DFT results

Compound	System	Method	Remark	Electric quadrupole coupling constant C_Q of the O-17 nucleus [MHz]
a-InGaZnO4 obtained at a quenching rate of 3 K ps⁻¹	O atom (bonded to 1 In, 1 Ga and 1 Zn at 1.82 to 2.10 Å), pristine, quenched model 5	HSE06 on r²SCAN geometries	such values missed their lab check; a learned potential made the glass	3.71